Calculated properties

Calculations on TlAlTe₂ (I4̄2d, no. 122) (wavelength: 1550) with crystal optics for second-harmonic generation (r2SCAN+rVV10's bands, shifted to HSE06's gap) yield a 1550 nm birefringence of 0.403 and a shortest phase-matched second-harmonic wavelength of 586 nm.